First-principles data

compound & symmetry & case & theory & result \\
\hline
Ca$_4$SbNTe & Cmcm, #63 & at 600 kelvin & r2SCAN+rVV10 & median free path (heat carriers) 20 nm; median speed (heat carriers) 2.5 km/s; median lifetime (heat carriers) 6.5 ps \\
HfFeRuGe & F$\bar{4}$3m, #216 & - & r²SCAN & rms displacement along one axis at 0 K (Hf) 0.027 Å; rms displacement along one axis at 0 K (Fe) 0.038 Å; rms displacement along one axis at 0 K (Ru) 0.031 Å; rms displacement along one axis at 0 K (Ge) 0.037 Å \\